## orthorhombic In2O5Sn in No. 63, (001) facet, 10.5 Å slab
SG4 results
ionization potential (IP): 6.39 eV

## In5AlP4As2 in Pm, neutral As-on-P antisite (site 3 of 4), 24-atom cell, from the pure elements
SCAN results
remark: doubtful: it includes the strain energy of another functional's geometry
ΔEf: 0.06 eV

## HfTiNiSi2 in I-4m2, Sc substituting for Hf, 1 in 5
vdW-DF2 results
calculated energy gap between occupied and unoccupied states: 0.000 eV

## cubic InSnTa6 in No. 200
vdW-DF3-opt2 results
formation energy: 0.06 eV/atom

## trigonal Co7Cu4Ni in No. 156
GGA-PBEsol results
K0: 210 GPa

## hexagonal AgIn3Pt2Y3 in No. 189, (10-10) facet, 6.7 Å slab
DFT-LDA results
remark: doubtful: it includes the strain energy of another functional's geometry
surface formation energy: 1.64 J/m^2

## tetragonal Ga3Ni4SiY2 in No. 115, neutral Vac_Ni center (site 2 of 3), supercell of 30 atoms
r2SCAN meta-GGA results
average displacement of first-nearest-neighbor atoms away from the defect site: -0.192 Å
displacement d_max of the most displaced host atom: 0.257 Å

## Ba8Au2P in C2/m
MACE-MPA-0 (machine-learned potential) results
polycrystalline shear modulus in the Voigt-Reuss-Hill approximation: 8.04 GPa
modulus of elasticity (Hill average): 20.94 GPa
Poisson's ratio νH in the Hill approximation: 0.301
longitudinal acoustic velocity (polycrystalline average): 2.478 km/s
shear sound speed (polycrystalline): 1.321 km/s
θD from the mean sound velocity: 119.4 K